DFT results

Crystal & Space group & Theory & Reflectance (450 nm) [%] & Reflectance (550 nm) [%] & Reflectance (633 nm) [%] & Reflectance (650 nm) [%] \\
\hline
Ti6As2O & C2/m & DFT-r2SCAN & 50 & 56 & 57 & 57 \\